Simulation summary

At the r2SCAN level, Mg on Al's site in RhAl [Pm-3m] (remark: not checked against measurements) shows a Mg impurity formation energy, referenced to bulk Mg and bulk Al of 0.55 eV.

According to r2SCAN, interstitial Ar in IrO2 [P42/mnm] (most stable site, Ar next to 6 O and 6 Ir, Ar taken from Ar gas) (remark: not checked against measurements) has a solution energy E_sol excluding zero-point energy of 9.21 eV and a solution energy E_sol including zero-point energy of 9.27 eV.

At the r2SCAN level, a Zn interstitial in orthorhombic ZrSi2 [Cmcm, #63] (remark: not checked against measurements) shows a solution energy of Zn relative to bulk Zn of 2.05 eV.

At the HSE06 on r2SCAN geometries level, amorphous Ta3N5 with one added Ir atom (charge state -1, EF at midgap, averaged over the lowest-energy site of each cell) (remark: not checked against measurements; a learned potential made the glass; charge or spin leaves the guest in some cells) shows a solution energy with a gas-phase Ir atom as reference of -5.05 eV.